First-principles data

We ran r²SCAN on CsRbSc2S4 (space group Pm) and found that its CsScS2–RbScS2 mixing energy (R3m endmembers as reference) is 5.310 meV/atom.
When Cs3RbSc4S8 (space group R3m) is calculated with HSE06, the CsScS2–RbScS2 mixing energy (R3m endmembers as reference) is 3.324 meV/atom.